Calculated properties

Formula  Symmetry  Case  Method  Remark  Nearest-neighbor In-Te distance (charge state 0) [Å]  Displacement of In from the lattice site in charge state 0 [Å]
Mg3CdTe4  P-43m  In on Mg's site, an ordered alloy  r2SCAN+rVV10  this charge state isn't settled  2.97  0.01